Computed values

According to DFT (r2SCAN), a free-standing [110] nanowire (d = 1.28 nm) of Hf1 N1 (space group Fm-3m) (one 36-atom Hf18N18 unit per period, alternative magnetic configuration with atomic moments totaling 0.41 μB, the largest 0.43 μB) (remark: magnetic here, unlike the bulk, perhaps spuriously) has a relative energy per cell of 36 atoms (reference spin state: largest moment 0.43 μB, sum of moments 0.41 μB) of 0.00 eV.